- CdZnSeTe(11-20) surface (No. 160), 4.4 Å thick: PBE+D3 E_vac − E_VBM 5.47 eV